Crystal  Symmetry  System  Theory  Result  observed
orthorhombic Cs2PbTe2  Ibam  under biaxial strain of +2.4% in the (001) plane  evGW@r²SCAN  theoretical band gap 2.78 eV  -
Sn2Ge2SeTe3  Pm  -  r²SCAN+rVV10  volume 29.2 Å³ per atom  -
monoclinic Cr2TaMoC4  P2/m  -  r²SCAN+rVV10  density of states within about 0.2 eV of the Fermi level 0.423 states/eV per atom; spin polarisation near the Fermi level 20.78 %; largest spin moment on one atom 2.266 μB  -
orthorhombic Se (selenium)  C2221  uniaxial [100] strain of -0.5%  TASK  theoretical band gap 1.43 eV  unstrained Se (hexagonal, P3121): band gap = 1.74 eV (300 K)
orthorhombic Ni2Fe3Co2  Imm2  -  MACE-MPA-0 (machine-learned potential)  shear modulus (Hill average) 68.90 GPa; Young's modulus (Hill average) 181.5 GPa; Poisson's ratio (Hill average) 0.318; longitudinal speed of sound in a polycrystal 5.551 km/s; transverse speed of sound in a polycrystal 2.870 km/s; elastic Debye temperature 424.8 K  -
Mn2Fe3Co2Pt  C2/m  +3.6% uniaxial strain along [001], other dimensions held  PET-OMat-S (machine-learned potential)  energy relative to the unstrained cell 9.867 meV/atom; uniaxial stress, positive in tension 6.945 GPa  -
tetragonal Tl2MnSnTe4  I-42m  -  DFT-PBEsol  shear modulus (Hill average) 14.03 GPa; Young's modulus (Hill average) 35.88 GPa; largest spin moment on one atom 4.206 μB; Poisson's ratio (Hill average) 0.279; longitudinal speed of sound in a polycrystal 2.474 km/s; transverse speed of sound in a polycrystal 1.371 km/s  -
tetragonal In4AsPSb2  I-4  +1.5% [001]/[110] shear strain  HSE12s  theoretical smallest direct gap 0.507 eV  -
C7H5Cl2NO2  P-1  -  r²SCAN+D3(BJ)  energy of formation -0.24 eV per atom  -
orthorhombic Y3GaO6  Cmc21  10 GPa  DD-RSH-CAM  onset of strong absorption (10 per μm) 7.683 eV; reflectance at 589 nm 8.794 %; refractive index at 589 nm 1.843; extinction coefficient at 589 nm 0.000; refractive index at 193 nm 2.081; extinction coefficient at 193 nm 0.000  -
CoAgAl2  Fm-3m  at 10 GPa  SCAN  theoretical band gap 0.00 eV  -
cubic CaZrPb2O6  F-43m  -  DFT-PBEsol  onset of strong absorption (10 per μm) 3.474 eV; reflectance at 589 nm 20.28 %; refractive index at 589 nm 2.639; extinction coefficient at 589 nm 0.000; refractive index at 193 nm 2.111; extinction coefficient at 193 nm 1.667  -
tetragonal LaCuTa2O7Cl  P4/mmm  -  HSE12s  net moment 0.08 μB per atom  -
hexagonal TiCo7  P-6m2  -  DFT (LDA)  net moment 0.91 μB per atom  -
monoclinic Cu2SiS3  -  +3.6% [100]/[010] shear strain  DFT-r2SCAN  hole mass (harmonic mean over directions) 0.725 m_e; energy relative to the unstrained cell 3.026 meV/atom; shear stress 1.538 GPa  -
NbW3S4Se4  Imm2  -  HSE06+D3(BJ)  density of states within about 0.4 eV of the Fermi level 0.208 states/eV per atom  -